Computed values

According to r2SCAN, Rh<sub>5</sub>Ga<sub>2</sub>As (010) (Pbam) has a surface formation energy of 1.86 J/m^2.
At the r2SCAN level, IrGa<sub>3</sub> (0001) (P6<sub>3</sub>/mmc) shows a surface formation energy of 0.70 J/m^2.